Computed values

amorphous phase of InGaZnO4 (3 K/ps quench), O atom (bonded to 2 Ga and 2 Zn; to 1 In, 1 Ga and 1 Zn without the defect; 2.33 Å from the defect) at interstitial H (charge -1; as a hydroxyl; nearest metals Ga at 2.4 Å, In at 2.6 Å, Ga at 2.7 Å, Ga at 2.9 Å and Zn at 3.1 Å) | LAK on r2SCAN geometries (remark: such values missed their lab check; a learned potential made the glass; metals trap two of the electrons, and in HSE06 such forms are almost never as stable as charge +1; the sign means little, as η is near 1) | quadrupole coupling C_Q of ¹⁷O 1.84 MHz